Computed values

| Crystal | Space group | System | Theory | Remark | Result |
|---|---|---|---|---|---|
| CaCoF₄ | No. 88 | - | MACE-MPA-0 (machine-learned potential) | doubtful: the cell is unstable against strain in DFT | bulk elastic modulus 73 GPa |
| CaIrO3-type magnesium metasilicate | - | Cr dopant on a Mg site (Cr(Mg)), 1 out of 12 | PBEsol+DMFT | - | maximum dynamically screened moment of a d shell in the paramagnetic state 3.878 μB; maximum equal-time d-shell moment 3.922 μB |
| SrLaCu2As2 | P-3m1 | (11-20) surface, 4.2 Å film | DFT (r2SCAN) | - | surface energy 1.08 J/m² |
| Sn₆Te₃Se₂ | No. 12 | - | MS0 | doubtful: it includes the strain energy of another functional's geometry | formation energy -0.14 eV atom⁻¹ |
| Ga₄Al₂PSb₅ | No. 146 | - | hybrid DFT (HSE06) | - | theoretical E_gap 0.64 eV |
| La3AgAl3Ge2 | P-62m | (10-10) surface, 12.6 Å film | DFT (r2SCAN) | - | ⟨d_NN⟩ 2.819 Å; separation of the film's two opposite outermost atomic planes 11.66 Å; separation of the closest pair of atoms 2.606 Å |
| ordered Sr₀.₅Ca₀.₅AgAs | No. 164 | - | PET-OMAD-S (machine-learned potential) | - | Hill shear modulus 31.01 GPa; VRH Young's modulus 78.32 GPa; elastic constant C11 132.3 GPa; elastic constant C12 52.06 GPa; elastic constant C13 31.66 GPa; elastic constant C33 55.70 GPa |
| HfTiMoSi₆ | No. 3 | - | r²SCAN+SOC | - | average DOS within approximately ±0.4 eV of the Fermi level 0.270 states/eV per atom |